Calculated properties

O vacancy with added 2 H near the interface of La-doped HfO2/SiO2 on Si(001), 0.2 Angstrom into the amorphous HfO2 layer from interface 2, the first SiO2–HfO2 interface; r²SCAN (remark: one site in one model; includes a wider rearrangement of the stack; a lower structure may be missing; the passivant doesn't stay bonded at the defect; its depth differs with its charge; not checked against measurements); binding energy (positive if bound) relative to 2 separate atoms of interstitial H 4.2 Å into the amorphous HfO2 (Fermi level at the VBM of Si) -0.23 eV